First-principles data

Crystal & Functional & Remark & Interlayer adhesion energy [meV Å⁻²] & Separation between the two sheets [angstrom] & Interfacial dipole step ΔV [eV] \\
\hline
In2Se3-oct/GeH vdW heterojunction & r²SCAN+rVV10 & unreliable, as it has next to no gap & 8.62 & 2.68 & 0.515 \\
MoS$_2$/InSe vdW heterojunction & r²SCAN+rVV10 & - & 14.3 & 3.43 & 0.00611 \\
ZrSeS on WSe2 & r²SCAN+rVV10 & - & 15.5 & 3.42 & 0.0860 \\
WSeS/PtTe$_2$ vdW heterojunction & r²SCAN+rVV10 & - & 15.8 & 3.58 & 0.0846 \\